{"formula": "InGaZnO4", "sg": "No. 10", "case": "Si–Hf defect pair (Si_Ga–Hf_In), alloy in an ordered configuration", "xc": "HSE06", "remark": "shallow levels aren't counted", "only stable defect charge [e]": 2}
{"formula": "Si", "case": "Li–In defect pair (Li_i–In_Si)", "xc": "HSE06", "remark": "shallow levels aren't counted", "only stable defect charge [e]": 0}
{"formula": "wurtzite GaN", "sg": "P63mc", "case": "In on Ga's site next to O on N's site", "xc": "HSE06", "remark": "shallow levels aren't counted", "only stable defect charge [e]": 1}
{"formula": "Ge", "case": "In–As defect pair (In_Ge–As_Ge)", "xc": "HSE06", "remark": "shallow levels aren't counted", "only stable defect charge [e]": 0}
{"formula": "β-Ga2O3", "case": "Hf–Cl defect pair (Hf_Ga–Cl_O)", "xc": "HSE06", "remark": "shallow levels aren't counted", "only stable defect charge [e]": 2}
{"formula": "ZnO", "case": "F–Cl defect pair (F_O–Cl_O)", "xc": "HSE06", "remark": "shallow levels aren't counted", "only stable defect charge [e]": 2}